crystal  theory  net moment [μB per atom]
corundum-type manganese sesquioxide  r2SCAN+U  1.60